amorphous As45Te35Se15S5
functional: r²SCAN with HSE06's shift
remark: a learned potential made the glass
RI at 1550 nm: 3.774

amorphous Ga54In26Zn20 oxide
functional: r²SCAN+rVV10
remark: a learned potential made the glass
mass per unit volume: 5.714 g/cm³
elastic modulus (E): 111 GPa
mean cation coordination number: 4.74
avg. bond length: 1.981 Å
E_form: -1.87 eV atom⁻¹

amorphous Se₅₄.₅As₂₄Ge₁₁.₅Ga₁₀
functional: a learned potential
density (d): 4.382 g/cm³
atom density: 34.57 atoms/nm³
average coordination number: 2.759

amorphous SiO₂–MgO (72 mol% SiO₂, 28 mol% MgO)
functional: r²SCAN with HSE06's shift
remark: a learned potential made the glass
calculated Eg (Tauc): 6.45 eV
RI at 633 nm: 1.528

amorphous Zr53Ta32Nb15 oxide
functional: r²SCAN with HSE06's shift
remark: a learned potential made the glass
calculated Eg (Tauc): 4.57 eV
RI at 633 nm: 2.173

amorphous HfO₂-La₂O₃ (molar ratio 91.3:8.7)
functional: DFT-r2SCAN
remark: a learned potential made the glass
low-frequency dielectric constant: 20.7

amorphous BaO–SiO₂–Al₂O₃ (44.8 mol% BaO, 40.2 mol% SiO₂, 14.9 mol% Al₂O₃)
functional: r²SCAN+rVV10
remark: a learned potential made the glass
mass per unit volume: 3.966 g/cm³
elastic modulus (E): 60.7 GPa
mean cation coordination number: 5.33
avg. bond length: 2.281 Å
E_form: -3.22 eV atom⁻¹

amorphous MgO–Al₂O₃–SiO₂ (58.8 mol% MgO, 17.6 mol% Al₂O₃, 23.5 mol% SiO₂)
functional: DFT-HSE06
remark: a learned potential made the glass
calculated band gap (tail states included): 4.94 eV

amorphous Si57Al37B6 oxide
functional: r²SCAN with HSE06's shift
remark: a learned potential made the glass
calculated Eg (Tauc): 6.41 eV
RI at 633 nm: 1.520

amorphous As15Ge6S79
functional: r²SCAN with HSE06's shift
remark: a learned potential made the glass; this method failed a lab check: Tauc gap, between like materials
calculated Eg (Tauc): 2.43 eV

hafnium aluminum oxynitride glass (Al/(Hf+Al) = 0.05, N/(N+O) = 0.14)
functional: r²SCAN with HSE06's shift
remark: a learned potential made the glass
calculated Eg (Tauc): 4.33 eV
RI at 633 nm: 2.206

amorphous Hf₀.₅₆Sc₀.₄₄O₀.₉₈N₀.₅₃
functional: r²SCAN+rVV10
remark: a learned potential made the glass
mass per unit volume: 7.452 g/cm³
elastic modulus (E): 160 GPa
mean cation coordination number: 5.82
avg. bond length: 2.132 Å
E_form: -3.03 eV atom⁻¹